Calculated properties

G0W0@ωB97X-D3(BJ)//ωB97X-D3(BJ) gives gaseous Mg(OAc) (name: (acetato)magnesium) (remark: not checked against measurements) an IE of occupied level 7, numbered from the top with degenerate levels merged of 16.3 eV, an IE of occupied level 8, numbered from the top with degenerate levels merged of 18.4 eV, an IE of occupied level 9, numbered from the top with degenerate levels merged of 24.3 eV, an IE of occupied level 10, numbered from the top with degenerate levels merged of 30.2 eV and an IE of occupied level 11, numbered from the top with degenerate levels merged of 33.3 eV.